Computed values

According to PBE, Zr [Pm3̄n] has a net magnetic moment of 0.00 μB/atom.

According to r2SCAN, BBeFe₄ [P4/mcc] has a volume of 9.7 Å³/atom.